{"formula": "Co2NbSi", "sg": "P6_3/mmc", "xc": "PET-MAD, harmonic, on a structure that the potential relaxed and DFT didn't", "lowest optical phonon at Γ (negative if imaginary) by a learned potential [cm⁻¹]": 133, "highest phonon at Γ without the LO shift by a learned potential [cm⁻¹]": 396, "lowest phonon among the waves that double the cell (negative if imaginary) by a learned potential [cm⁻¹]": 73, "most imaginary phonon (negative, or 0 if there is none) by a learned potential [cm⁻¹]": 0, "top of the phonon spectrum by a learned potential [cm⁻¹]": 404, "mean phonon frequency by a learned potential [cm⁻¹]": 235}